(100) tetragonal ThGeTe surface (I4/mmm, No. 139), 8.3 Å thin film | r2SCAN (remark: doubtful: the cells may differ in a second way, such as a distortion that only some of them made, so their differences needn't come from the stated change) | vacuum work function: 4.60 eV
HfTaN2 (P-6m2), (11-20) surface, 9.0 Å film | PBEsol | average DOS within approximately ±0.2 eV of the Fermi level: 0.486 states/eV per atom
FeBC (P63mc), (10-10) surface, 7.1 Å film | PBEsol (remark: doubtful: the cells may differ in a second way, such as a distortion that only some of them made, so their differences needn't come from the stated change) | average DOS within approximately ±0.2 eV of the Fermi level: 0.575 states/eV per atom | spin polarization near E_F: -47.03 % | maximum local spin moment: 2.552 Bohr magnetons
orthorhombic TiAl (Pmmm, No. 47) | PBEsol | volume: 16.3 Å³ per atom
monoclinic BiSbSeTe2 (Pm, No. 6), nanosheet, 1L nanosheet | rev-vdW-DF2 | E_f: -0.16 eV/atom
trigonal WSSe (P-3m1, No. 164), nanosheet, 1L nanosheet | LDA (remark: doubtful) | CBM depth below vacuum: 3.46 eV
(11-20) trigonal In2GaAlP4 surface (P3m1, No. 156), 4.0 Å thin film | HSE06@PBE | calculated minimum vertical band gap: 2.822 eV
(111) cubic PtAg3 surface (Pm-3m, No. 221), 4.6 Å thin film | PET-OMat-S (machine-learned potential) | specific surface energy: 0.94 J m⁻²
YRh2 (Fd-3m), La substituting for Y, 12.5% La | PBE | average DOS within approximately ±0.4 eV of the Fermi level: 0.745 states/eV per atom
MnFeNi2 (Pmmm), (110) surface, 4.0 Å film | PBEsol (remark: not the ground state) | average DOS within approximately ±0.2 eV of the Fermi level: 0.958 states/eV per atom | spin polarization near E_F: -48.76 % | maximum local spin moment: 3.498 Bohr magnetons
K2RbAu3Sb2 (R3m) | PBEsol | calculated E_g: 0.99 eV
(11-20) rhombohedral ordered PbS0.5Se0.5 surface (R-3m, No. 166), 4.3 Å thin film | rev-vdW-DF2 | valence band maximum below the vacuum level: 4.80 eV